Task: estimate the CAM-B3LYP result for ZrSr$_{6}$O$_{8}$ (#225) (+3% axial strain in the [111] direction).
Answer: calculated band-gap energy 8.21 eV

Q: What does SCAN+rVV10 give for B1 cadmium(II) sulfide ((001) in-plane biaxial strain of +2%, no out-of-plane cell relaxation)?
A: The calculated band-gap energy is 0.52 eV.
In experiments on unstrained CdS (phase not stated), the band gap is 2.42 eV (direct, bulk).

Task: estimate the hybrid DFT (HSE06) result for β-germanium(IV) nitride (#176).
Answer: calculated band-gap energy 3.71 eV

Task: estimate the PBEsol+DMFT result for GaCoBa$_{2}$ (#160) (-0.5% axial strain in the [11-20] direction).
Answer: calculated band-gap energy 0.00 eV

Q: What does r²SCAN+SOC give for ZnAu$_{3}$ (#139)?
A: The calculated band-gap energy is 0.00 eV.

Task: estimate the DFT (PBEsol) result for TiLaSiGe$_{2}$ (#119) (lattice fixed to that of LaTiAlGe$_{2}$).
Answer: calculated band-gap energy 0.00 eV

Task: estimate the RS-DDH result for Cd$_{2}$Na$_{2}$SSe$_{2}$ (#12).
Answer: calculated band-gap energy 2.56 eV

Task: estimate the DFT (LDA) result for sulphur (#20).
Answer: calculated band-gap energy 1.77 eV
Experiment gives S (native sulfur, Fddd) a band gap of 2.6 eV (approximate).

Task: estimate the AM05 result for CuSrBaAs$_{2}$ (#36).
Answer: calculated band-gap energy 0.00 eV

Q: What does hybrid DFT (HSE06) give for InGaPAs (Pmc21)?
A: The calculated band-gap energy is 1.36 eV.

Task: estimate the evGW@r²SCAN result for iron orthoniobate (#30) (remark: not the ground state).
Answer: calculated band-gap energy 4.35 eV
In the lab, FeNbO4 (phase not stated) shows an optical gap of 2.05 eV (indirect, photoelectrolysis quantum efficiency).

Task: estimate the r²SCAN+rVV10 result for SnZrSSe$_{3}$ (#8).
Answer: calculated band-gap energy 0.86 eV

Q: What does DFT (LDA) give for Ga$_{4}$Cu$_{2}$Fe (#139)?
A: The calculated band-gap energy is 0.00 eV.

Q: What does hybrid DFT (HSE06) give for Rb$_{3}$ClBr$_{2}$ (#164) (under an applied pressure of 0.5 GPa)?
A: The calculated band-gap energy is 5.66 eV.

Q: What does AM05 give for ordered Al$_{0.5}$In$_{0.5}$Se (#123)?
A: The calculated band-gap energy is 0.00 eV.

Q: What does SCAN give for AlPd$_{2}$Ta (#65)?
A: The calculated band-gap energy is 0.00 eV.

Task: estimate the GW (G0W0@HSE06) result for antimony(III) bromide (#2) (under an applied pressure of 3 GPa).
Answer: calculated band-gap energy 3.11 eV

Q: What does DFT (r2SCAN) give for AuTi$_{2}$Hf (#123) (lattice fixed to that of HfZr$_{2}$Au)?
A: The calculated band-gap energy is 0.00 eV.

Q: What does AM05 give for GaIn$_{5}$As$_{6}$ (#115)?
A: The calculated band-gap energy is 0.00 eV.

Task: estimate the HISS result for InLaCa$_{2}$N (#123).
Answer: calculated band-gap energy 0.00 eV

Task: estimate the DFT (PBEsol) result for AuPd$_{3}$ (#139) ((100) in-plane biaxial strain of -2.25%, no out-of-plane cell relaxation).
Answer: calculated band-gap energy 0.00 eV

Task: estimate the r²SCAN+SOC result for Cd$_{4}$S$_{2}$SeTe (#38).
Answer: calculated band-gap energy 0.66 eV

Task: estimate the DFT (PBEsol) result for HfZrGa2 (Amm2).
Answer: calculated band-gap energy 0.00 eV

Task: estimate the DFT (r2SCAN) result for In2AuAg (Fm-3m).
Answer: calculated band-gap energy 0.00 eV

Task: estimate the hybrid DFT (HSE06) result for YNi4Sn (Cmmm).
Answer: calculated band-gap energy 0.00 eV

Task: estimate the DFT (PBEsol) result for BaHOI (#186) (under an applied pressure of 1.5 GPa).
Answer: calculated band-gap energy 3.97 eV

Task: estimate the DFT (PBEsol) result for YLaRbKTe$_{2}$S$_{2}$ (#10).
Answer: calculated band-gap energy 1.59 eV

Task: estimate the hybrid DFT (HSE06) result for CdMgK$_{2}$As$_{2}$ (#115).
Answer: calculated band-gap energy 1.28 eV

Q: What does PBE0 give for ordered AlP$_{0.4}$As$_{0.6}$ (#119)?
A: The calculated band-gap energy is 2.77 eV.

Q: What does hybrid DFT (HSE06) give for Mo$_{3}$ZrCN (#44)?
A: The calculated band-gap energy is 0.00 eV.

Task: estimate the DD-RSH-CAM result for ordered Ba$_{0.25}$Ca$_{0.75}$Se (#123) (under an applied pressure of 8 GPa).
Answer: calculated band-gap energy 3.01 eV

Task: estimate the evGW0@r²SCAN result for Al$_{2}$Mg$_{3}$O$_{6}$ (#160).
Answer: calculated band-gap energy 6.35 eV